DFT results

With LDA, we obtain for ScAsS (space group P4/nmm, tetragonal) (remark: doubtful) a frequency of the lowest Γ-point optical mode (negative values denote imaginary frequencies) of -109.5 cm⁻¹.
Calculations on Li$_3$LuBr$_6$ (space group R3, rhombohedral) with PBEsol yield a frequency of the lowest Γ-point optical mode (negative values denote imaginary frequencies) of 56.76 cm⁻¹, an average high-frequency dielectric constant of 3.692, a directionally averaged long-wavelength refractive index of 1.922 and a linear birefringence (e-ray index minus o-ray index) of 0.009.